Ra2AcAg5S6 in C2/m by r2SCAN+rVV10 -> ΔE_hull 0.0 meV atom⁻¹, cohesive energy Ec 4.19 eV/atom, ρ_calc 6.79 g/cm³, ΔHf (incl. SOC) -1.224 eV/atom
Sn3Nb12Ta in Pmmm by r²SCAN -> 11 component of the elastic stiffness tensor in Voigt notation 285 GPa, 12 component of the elastic stiffness tensor in Voigt notation 111 GPa, 13 component of the elastic stiffness tensor in Voigt notation 122 GPa, 22 component of the elastic stiffness tensor in Voigt notation 283 GPa, 23 component of the elastic stiffness tensor in Voigt notation 125 GPa, 33 component of the elastic stiffness tensor in Voigt notation 282 GPa
CuC3N3H4Cl in P-1 by r2SCAN+rVV10 -> band gap pressure coefficient 88.3 meV/GPa, theoretical band gap volume deformation potential -1.34 eV, theoretical change in the smallest direct energy gap per unit volumetric strain -0.64 eV, hydrostatic bulk modulus 15.2 GPa
Al2RhLa8 in Immm by r²SCAN -> average partial charge on lanthanum by Bader partitioning 0.66 e, average partial charge on rhodium by Bader partitioning -2.06 e, average partial charge on aluminum by Bader partitioning -1.62 e